{"formula": "K3Zn4F12", "sg": "Im-3m", "xc": "r²SCAN", "free-carrier plasma frequency [eV]": 1.93, "root-mean-square Fermi velocity [×10⁵ m/s]": 2.46, "figure of merit ρ_0λ [×10⁻¹⁶ Ω m²]": 32.8}
{"formula": "Au₂MnMg", "sg": "#123", "xc": "r²SCAN", "free-carrier plasma frequency [eV]": 7.40, "root-mean-square Fermi velocity [×10⁵ m/s]": 10.1, "figure of merit ρ_0λ [×10⁻¹⁶ Ω m²]": 9.75, "smallest principal plasma frequency [eV]": 7.26, "plasma frequency along the direction where it is highest [eV]": 7.68, "ρλ product along the best axis [×10⁻¹⁶ Ω m²]": 9.01}